DFT results

| compound | space group | functional | total magnetic moment per atom [μB per atom] |
|---|---|---|---|
| Zr6CoAs2 | P-62m, hexagonal | r2SCAN | 0.0 |